First-principles data

Compound; Space group; Case; Theory; Remark; Result
Au4SnSiBi4; Pm; -0.75% biaxial strain in the (001) plane; PET-MAD-S 1.6 (machine-learned potential); without LO-TO splitting; highest zone-center phonon 330 cm-1
SrGe2 (strontium digermanide); R-3m; -; MACE-MPA-0 (machine-learned potential); -; lowest optical phonon at the zone centre (negative if imaginary) 94.39 cm⁻¹